Computed values

[r2SCAN + T-matrix and Boltzmann transport] zinc blende ZnSe, F-on-Se substitution (FSe), defect charge +1, F in a relaxed off-site position, scattering by free carriers excluded, 1e20 defects per cm³ (remark: this method missed its lab check on dopants that give free carriers; the defect's scattering is probably a little low; rough, as a distortion around the defect is nearly unstable): average rate of phonon scattering by defects at 0.5 THz = 0.66 ns⁻¹, average rate of phonon scattering by defects at 1 THz = 33 ns⁻¹, average rate of phonon scattering by defects at 1.5 THz = 81 ns⁻¹, average rate of phonon scattering by defects at 2 THz = 62 ns⁻¹, average rate of phonon scattering by defects at 3 THz = 59 ns⁻¹
[r2SCAN + T-matrix and Boltzmann transport] monoclinic gallium oxide, Si-on-O substitution (SiO), 3-fold O site (2 tetrahedral Ga neighbors), q = 0, off-site Si configuration, n_def = 1e20 cm⁻³ (remark: this method missed its lab check): average rate of phonon scattering by defects at 1.5 THz = 2.7 ns⁻¹, average rate of phonon scattering by defects at 2 THz = 14 ns⁻¹, average rate of phonon scattering by defects at 3 THz = 120 ns⁻¹, average rate of phonon scattering by defects at 4 THz = 120 ns⁻¹, average rate of phonon scattering by defects at 6 THz = 130 ns⁻¹